formula & symmetry & system & expt. & functional & ionisation energy [eV] \\
\hline
Cu$_3$BSe$_3$(021) surface & No. 62 & - & - & r2SCAN+rVV10 & 4.9 \\
Ba$_{2}$O$_{5}$W(001) surface & Pnma, no. 62 & - & - & DFT (r2SCAN) & 3.9 \\
In$_{2}$NaO$_{12}$P$_{3}$Zn(110) surface & C2/c, no. 15 & - & - & DFT (r2SCAN) & 7.2 \\
zinc orthotellurate (Zn$_{3}$TeO$_{6}$) & R$\bar{3}$, no. 148 & (11$\bar{2}$0) surface & - & DFT (r2SCAN) & 6.7 \\
calcium-ferrite-type CaGa$_{2}$O$_{4}$(100) surface & Pnma, no. 62 & - & - & DFT (r2SCAN) & 4.4 \\
TiO2-OI & Pbca & (010) surface & TiO2 (anatase, I41/amd): ionisation energy = 7.3 eV (valence band maximum relative to vacuum) & DFT (r2SCAN) & 8.8 \\
GdIn$_{7}$SSe$_{19}$(20$\bar{1}$) surface & P2$_{1}$, no. 4 & - & - & r2SCAN+rVV10 & 5.6 \\
Ca$_{2}$FeO$_{6}$Ta(100) surface & P2$_{1}$/c, no. 14 & - & - & r2SCAN+U & 5.9 \\
Sr6Si2O9Te & Fm-3m & (110) surface & - & DFT (r2SCAN) & 4.3 \\
RbSr3Cu11FeO16 & Cm & (010) surface & - & DFT (r2SCAN) & 4.6 \\
magnesium aluminate spinel(100) surface & Fd$\bar{3}$m, no. 227 & - & - & DFT (r2SCAN) & 6.5 \\
β-gallium(II) sulfide(0001) surface & - & - & GaS (P63/mmc): ionisation energy = 6.5 eV & r2SCAN+rVV10 & 6.2 \\